DFT results

Mg2PdBi (Pmma); r²SCAN; ρ × λ (worst axis): 20.1 ×10⁻¹⁶ Ω m²
Mg2IrAg (P4/mmm); r²SCAN; ρ × λ (worst axis): 31.7 ×10⁻¹⁶ Ω m²
Ba2Ca3Al5Sn (P-6m2); r²SCAN; ρ × λ (worst axis): 105 ×10⁻¹⁶ Ω m²
ZrWMo (Imma); r²SCAN; ρ × λ (worst axis): 13.9 ×10⁻¹⁶ Ω m²
VPd6Sb (P4/mmm); r²SCAN; ρ × λ (worst axis): 18.5 ×10⁻¹⁶ Ω m²
Ba8As5Se (I-4); r²SCAN+rVV10; ρ × λ (worst axis): 61.9 ×10⁻¹⁶ Ω m²
Y8CP3S4 (R-3m); r²SCAN; ρ × λ (worst axis): 21.8 ×10⁻¹⁶ Ω m²
EuAuP (P6_3/mmc); r²SCAN; ρ × λ (worst axis): 123 ×10⁻¹⁶ Ω m²; current spin polarization: 76 %
Sr3Sc2In9 (Immm); r²SCAN; ρ × λ (worst axis): 32.1 ×10⁻¹⁶ Ω m²
RbTlSb (C2/m); r²SCAN+rVV10; ρ × λ (worst axis): 212 ×10⁻¹⁶ Ω m²
MgFeGe4 (I4/mcm); r²SCAN; ρ × λ (worst axis): 89.7 ×10⁻¹⁶ Ω m²
YAg2 (I4/mmm); r²SCAN; ρ × λ (worst axis): 17.6 ×10⁻¹⁶ Ω m²
Fe2Rh9Zn (P4/mmm); r²SCAN; ρ × λ (worst axis): 13.4 ×10⁻¹⁶ Ω m²
NpSbSe4 (C2/m); r²SCAN+rVV10; ρ × λ (worst axis): 119 ×10⁻¹⁶ Ω m²
Ti3Rh (Immm); r²SCAN; ρ × λ (worst axis): 23.7 ×10⁻¹⁶ Ω m²
Pd2AuZn6 (P-62m); r²SCAN; ρ × λ (worst axis): 12.8 ×10⁻¹⁶ Ω m²
Au7GaAl2 (C2/c); r²SCAN; ρ × λ (worst axis): 19.0 ×10⁻¹⁶ Ω m²
Sr2Ni3P3 (Immm); r²SCAN; ρ × λ (worst axis): 48.2 ×10⁻¹⁶ Ω m²
Ca3Au2Al7 (R-3m); r²SCAN; ρ × λ (worst axis): 30.3 ×10⁻¹⁶ Ω m²
Sc3Mg2Hf2 (Cmmm); r²SCAN; ρ × λ (worst axis): 37.3 ×10⁻¹⁶ Ω m²
La3Rh2Ge7 (Cmmm); r²SCAN; ρ × λ (worst axis): 38.0 ×10⁻¹⁶ Ω m²
Li2Ca3Al (P-3m1); r²SCAN; ρ × λ (worst axis): 28.2 ×10⁻¹⁶ Ω m²
Ag2TeSe4 (Pbam); r²SCAN+rVV10; ρ × λ (worst axis): 81.8 ×10⁻¹⁶ Ω m²
SrMg2Ga6 (Immm); r²SCAN; ρ × λ (worst axis): 34.3 ×10⁻¹⁶ Ω m²
Sr2Rh4GaSb3 (P-4m2); r²SCAN; ρ × λ (worst axis): 27.0 ×10⁻¹⁶ Ω m²
TaMnB4 (P6/mmm); r²SCAN; ρ × λ (worst axis): 10.1 ×10⁻¹⁶ Ω m²; current spin polarization: -32 %
Rh2InAl (P4/mmm); r²SCAN; ρ × λ (worst axis): 17.1 ×10⁻¹⁶ Ω m²
TlCu2Se2 (I4/mmm); r²SCAN; ρ × λ (worst axis): 64.8 ×10⁻¹⁶ Ω m²
Y2Pd9Pt (P4/mmm); r²SCAN; ρ × λ (worst axis): 32.3 ×10⁻¹⁶ Ω m²
Zr4AgSi4 (C2/m); r²SCAN; ρ × λ (worst axis): 25.3 ×10⁻¹⁶ Ω m²
BaMg8Ag4 (I4/mmm); r²SCAN; ρ × λ (worst axis): 14.5 ×10⁻¹⁶ Ω m²
Zr2Cu2In (P4_2/mnm); r²SCAN; ρ × λ (worst axis): 42.0 ×10⁻¹⁶ Ω m²; current spin polarization: -12 %